DFT results

Compound & Symmetry & Case & Method & Remark & ΔE$_f$ [eV] \\
\hline
Bi$_6$Te$_5$Se & P3m1 & neutral interstitial nitrogen atom, 36 atoms per supercell, pure elements as reference & r2SCAN+D3(BJ) & doubtful: it includes the strain energy of another functional's geometry & 2.5 \\
CuPt-ordered GaAs$_{0.5}$Sb$_{0.5}$ & R3m & neutral arsenic-on-antimony antisite defect, 28 atoms per supercell, pure elements as reference & r²SCAN & doubtful: it includes the strain energy of another functional's geometry & -0.5 \\
TiTaRe2 & Fm-3m & neutral Ti vacancy, 32-atom cell, from the pure elements & r²SCAN & - & 6.1 \\
ordered Ge$_{1.5}$Si$_{1.5}$N$_4$ & R$\bar{3}$m & neutral silicon-on-germanium antisite defect, 28 atoms per supercell, pure elements as reference & PBEsol & - & -2.4 \\
MoNbS$_2$Se$_2$ & P$\bar{6}$m2 & neutral vacant niobium site, 24 atoms per supercell, pure elements as reference & optB88-vdW & doubtful: it includes the strain energy of another functional's geometry & 5.4 \\
AlGaInAs$_3$ & P3m1 & neutral arsenic-on-gallium antisite defect, 24 atoms per supercell, pure elements as reference & SevenNet-l3i5 (machine-learned potential) & - & 1.2 \\
orthorhombic MgLiN & - & neutral interstitial hydrogen atom, 24 atoms per supercell, pure elements as reference & PBEsol & - & 1.7 \\
Ti2CN & P4/mmm & neutral C vacancy, 32-atom cell, from the pure elements & MACE-MPA-0 (machine-learned potential) & - & 1.0 \\
YIn3N4 & Pm-3m & neutral In-on-Y antisite, 32-atom cell, from the pure elements & MACE-MPA-0 (machine-learned potential) & - & 3.6 \\
Ga$_2$CaSb$_2$ & R$\bar{3}$m & neutral vacant calcium site, 35 atoms per supercell, pure elements as reference & SevenNet-0 (machine-learned potential) & - & 1.9 \\
PtSnSe$_4$ & P$\bar{3}$m1 & neutral tin-on-selenium antisite defect (next to 3 Sn), 24 atoms per supercell, pure elements as reference & MACE-MPA-0 (machine-learned potential) & doubtful: it includes the strain energy of another functional's geometry & 1.0 \\
rock-salt HfC & - & neutral vacant carbon site, supercell size: 32 atoms, chemical potential limit: Hf-rich & PET-OMat-S (machine-learned potential) & - & -0.8 \\
Zr2N & P42/mnm & neutral Zr vacancy, 24-atom cell, Zr-rich & PBEsol & - & 4.2 \\
InGaSb2 & P3m1 & neutral Sb-on-In antisite, 36-atom cell, from the pure elements & PBE+D3 & doubtful: it includes the strain energy of another functional's geometry & 1.4 \\
CuLaOS & P4/nmm & neutral interstitial hydrogen atom, 32 atoms per supercell, pure elements as reference & PBE+D3 & doubtful: it includes the strain energy of another functional's geometry & 2.4 \\
ZrP$_2$ & Pnma & neutral native zirconium interstitial, supercell size: 24 atoms, chemical potential limit: P-rich & MACE-MPA-0 (machine-learned potential) & - & 6.8 \\